Simulation summary

## 3C-SiC [F-43m], C on Si's site next to N on C's site, 3C polytype, charge 0, C3v symmetry
RPBE at r2SCAN's lattice results
mean distance from C to 3 C neighbours (for the defect's C): 1.562 Å
mean distance from N to 3 Si neighbours (for the defect's N): 1.783 Å